DFT results

According to r2SCAN with HSE06 band edges, Ru at an interstitial site (Ru$_{\mathrm{i}}$) in rutile MgF$_{2}$ (P4$_{2}$/mnm, No. 136) (remark: a lower state may be missing; a further charge may be stable; the carriers may be the host's own; a charge may not be stable) has a highest stable charge of 4 e. According to r2SCAN with HSE06 band edges, Er at the Ti position (Er$_{\mathrm{Ti}}$) in tetragonal perovskite BaTiO$_{3}$ (remark: the perfect host is probably unstable at 0 K; this method missed its lab check) has a highest stable charge of 1 e and a lowest stable charge of -1 e. According to DD-RSH-CAM, P at the Cd position (P$_{\mathrm{Cd}}$) in sphalerite-type CdTe (remark: a lower state may be missing; a further charge may be stable) has a highest stable charge of 1 e and a lowest stable charge of -1 e. According to r2SCAN with HSE06 band edges, La at the Zr position (La$_{\mathrm{Zr}}$) in zircon (ZrSiO$_{4}$) (remark: a further charge may be stable; this method missed its lab check) has a highest stable charge of 0.00 e and a lowest stable charge of -1 e. According to r2SCAN with HSE06 band edges, Sb on Zn's site in MgZnO2 (Pmc21) (an ordered alloy) (remark: a further charge may be stable) has a highest stable charge of 3 e and a lowest stable charge of 1 e. According to r2SCAN with HSE06 band edges, Br on O's site in ferroelectric LiNbO3 (R3c) (remark: a further charge may be stable; this method missed its lab check) has a highest stable charge of 7 e and a lowest stable charge of 0.00 e. At the hybrid DFT (HSE06) level, Ag at the Bi position (Ag$_{\mathrm{Bi}}$) in rhombohedral Bi$_{2}$Se$_{3}$ (R$\bar{3}$m, No. 166) (remark: a further charge may be stable; this method missed its lab check) shows a highest stable charge of 0.00 e and a lowest stable charge of -2 e. At the DD-RSH-CAM level, Al at an interstitial site (Al$_{\mathrm{i}}$) in alpha-As$_{2}$Se$_{3}$ (remark: a lower state may be missing; a further charge may be stable; this method missed its lab check) shows a highest stable charge of 3 e and a lowest stable charge of -1 e.